compound, symmetry, case, functional, remark, result
surface obtained by adding 7.9 Cl atoms per nm² to bare Cu(100), -, "recoil ejection of CuCl from the surface, CuCl with its shared ligands kicked outward normal to the surface, its Cu bonded to 8 surface Cu and 1 surface Cl atoms, its Cl atoms making 3 bonds to surface Cu, Cu 1.66 Å under the uppermost atom, 1.01 nm², 0 K, one run at 6.533 eV recoil", r²SCAN molecular dynamics, -, restoring force on CuCl at 15.45 fs 2.25 eV/Å; restoring force on CuCl at 31.66 fs 1.87 eV/Å; restoring force on CuCl at 48.14 fs 0.91 eV/Å; restoring force on CuCl at 68.43 fs 0.73 eV/Å; restoring force on CuCl at 85.9 fs 0.89 eV/Å; restoring force on CuCl at 107.22 fs 0.83 eV/Å
h-boron nitride, P63/mmc, "substitutional Mg on the B site neighboring the N vacancy, at the measured lattice, charge -2, atom: N with 2 B at 1.38 Å and 1 Mg at 1.92 Å, 1.9 Å from the defect", r²SCAN ΔSCF, such values missed their lab check, "N 1s core-level shift (CLS) referenced to the ideal bulk crystal -4.03 eV; initial-state component of the nitrogen 1s XPS chemical shift, referenced to the defect-free host -3.91 eV; final-state contribution to the N 1s core-level shift relative to the perfect crystal -0.12 eV"